Task: estimate the HSE result for the (100) facet of Be1 Se4 Zn3 in I-42m (film thickness 5.5 Å).
Answer: ionization potential (IP) 6.34 eV

Task: estimate the r²SCAN result for the (100) facet of Ca1 Mg1 Sb2 in Pmmn (film thickness 4.4 Å).
Answer: ionization potential (IP) 4.43 eV

Q: What does HLE17 give for the (100) facet of Be1 S1 Se2 Zn2 in Imm2 (film thickness 5.7 Å)?
A: The ionization potential (IP) is 7.22 eV.

Task: estimate the HSE result for the (010) facet of F6 In2 Ti1 in C2/m (film thickness 11.3 Å).
Answer: ionization potential (IP) 6.45 eV

Q: What does r2SCAN+rVV10 give for an atomically thin sheet of Bi2 Pb1 Po4 in R-3m (1-layer)?
A: The ionization potential (IP) is 5.05 eV.

Task: estimate the r²SCAN result for the (110) surface of Fr4TlBr5 in I4 (16.0 Å film).
Answer: ionization potential (IP) 5.09 eV

Q: What does r²SCAN give for the (110) facet of Br3 Cs1 Zn1 in C2/m (film thickness 7.7 Å)?
A: The ionization potential (IP) is 6.60 eV.

Task: estimate the HSE result for the (11-20) surface of Cd5S4Se in R-3m (3.8 Å film).
Answer: ionization potential (IP) 5.89 eV